First-principles data

* NaBe₂Ge₂ [No. 129]: SCAN computed band gap 0.00 eV
* VO₂ [No. 141]: MS2 computed band gap 0.00 eV; vs experimental value: VO2 (phase not stated): band gap = 0.67 eV (semiconducting state, below transition)
* AlB₃N₂P₂ [No. 156], biaxial ε_∥ = -1.2%, (0001) plane: PBE+D3(BJ) computed band gap 0.00 eV
* cubic CsO₄Cl [No. 216], +1% [110] uniaxial strain: HSE06@PBE computed band gap 7.20 eV
* BaSr2Sn3O9 [P4/mmm], +2.4% uniaxial strain along [110], other dimensions held: GGA-PBEsol computed band gap 0.80 eV
* tetragonal SrZrO₃, uniaxial [001] strain of +1.6%, laterally clamped: HSE06@PBE computed band gap 5.45 eV
* wurtzite AlSb [P63mc]: HSE06@PBE computed band gap 1.50 eV; vs experimental value: AlSb (phase not stated): band gap = 1.6 eV (indirect, conduction minimum near X)
* Ga₂AsN [No. 8]: GLLB-SC computed band gap 0.98 eV